{"formula": "hexagonal AlFeH6Li", "sg": "P63", "case": "(10-10) surface, spin-restricted", "xc": "DFT-r2SCAN", "ionization energy [eV]": 3.93}